Calculated properties

hexagonal NbMoS2Se2 [#187], neutral missing molybdenum atom, 24-atom cell, from the pure elements by vdW-DF-cx (remark: doubtful: it includes the strain energy of another functional's geometry) -> defect formation enthalpy ΔH_f 5.13 eV
tetragonal WO3 (tungsten trioxide) [#129], neutral missing tungsten atom, 32-atom cell, O-rich by PBEsol (remark: doubtful: the cell isn't fully relaxed) -> defect formation enthalpy ΔH_f 9.13 eV